Calculated properties

RbNaHg2Br6 in R-3 was studied in r2SCAN, where its mean electron effective mass equals 0.55 electron masses.